Calculated properties

Q: What does r²SCAN give for the 193Ir Mössbauer effect in BaIrAl (Pnma, orthorhombic)?
A: The δ(Ir) relative to metallic Ir is 1.85 mm/s.